First-principles data

amorphous In-Zn oxide (In:Zn = 1:5), Zn atom (bonded to 4 O; 3.43 Å from the defect) at an O vacancy holding two H (charge +2; as one H on metal and a hydroxyl; the missing O was bonded to 4 Zn; nearest metals Zn at 1.7 Å, Zn at 2.0 Å, Zn at 2.2 Å, Zn at 2.6 Å and In at 3.1 Å); r2SCAN meta-GGA (remark: not checked against measurements; a learned potential made the glass; includes a lasting rearrangement of the glass; without the cell's charged background, about 0.2 eV higher per unit of positive charge; with the core hole its sign may differ); initial-state Zn 1s core-level shift (CLS) from the mean Zn binding energy in the defect-free film: 0.18 eV; initial-state chemical shift of the Zn 1s XPS binding energy from the same atom's defect-free value: -0.15 eV
a-GaZnO (Ga:Zn = 1:2), Zn atom (neighbours O at 1.90, 1.95 and 2.01 Å; H at 1.66 Å; nearest metal Zn at 2.81 Å; 1.66 Å from the defect) at an O vacancy holding one H (charge -1; as H on metal; the missing O was bonded to 4 Zn; nearest metals Zn at 1.7 Å, Zn at 2.0 Å, Zn at 2.3 Å, Zn at 2.7 Å and Zn at 3.3 Å); r2SCAN meta-GGA (remark: not checked against measurements; a learned potential made the glass; it may ionize in a larger cell; metals trap two of the electrons, and in HSE06 such forms are almost never as stable as charge +1; includes a lasting rearrangement of the glass; without the cell's charged background, about 0.2 eV higher per unit of positive charge; with the core hole its sign may differ); initial-state Zn 1s core-level shift (CLS) from the mean Zn binding energy in the defect-free film: 0.64 eV; initial-state chemical shift of the Zn 1s XPS binding energy from the same atom's defect-free value: 0.60 eV
amorphous In-Ga-Zn-O (In:Ga:Zn = 2:1:3), Zn atom (bonded to 4 O; 3.56 Å from the defect) at interstitial H (charge +1; as a hydroxyl; nearest metals Ga at 2.4 Å, Zn at 2.6 Å, Zn at 2.7 Å, In at 2.7 Å and Ga at 3.0 Å); r2SCAN meta-GGA (remark: not checked against measurements; a learned potential made the glass; without the cell's charged background, about 0.2 eV higher per unit of positive charge; with the core hole its sign may differ); initial-state Zn 1s core-level shift (CLS) from the mean Zn binding energy in the defect-free film: 0.22 eV; initial-state chemical shift of the Zn 1s XPS binding energy from the same atom's defect-free value: 0.00 eV
a-GaZnO (Ga:Zn = 1:5), Zn atom (bonded to 5 O; 2.36 Å from the defect) at an O vacancy holding two H (charge +2; as one H on metal and a hydroxyl; the missing O was bonded to 4 Zn; nearest metals Zn at 1.9 Å, Zn at 1.9 Å, Zn at 2.3 Å, Zn at 2.9 Å and Zn at 3.1 Å); r2SCAN meta-GGA (remark: not checked against measurements; a learned potential made the glass; without the cell's charged background, about 0.2 eV higher per unit of positive charge; with the core hole its sign may differ); initial-state Zn 1s core-level shift (CLS) from the mean Zn binding energy in the defect-free film: 0.17 eV; initial-state chemical shift of the Zn 1s XPS binding energy from the same atom's defect-free value: 0.56 eV
a-InZnO (In:Zn = 1:3), Zn atom (bonded to 4 O; 3.55 Å from the defect) at an O vacancy holding two H (charge +2; as one H on metal and a hydroxyl; the missing O was bonded to 3 In and 1 Zn; nearest metals Zn at 1.7 Å, In at 2.0 Å, In at 2.6 Å, In at 3.0 Å and In at 3.6 Å); r2SCAN meta-GGA (remark: not checked against measurements; a learned potential made the glass; without the cell's charged background, about 0.2 eV higher per unit of positive charge; with the core hole its sign may differ); initial-state Zn 1s core-level shift (CLS) from the mean Zn binding energy in the defect-free film: -0.17 eV; initial-state chemical shift of the Zn 1s XPS binding energy from the same atom's defect-free value: -0.03 eV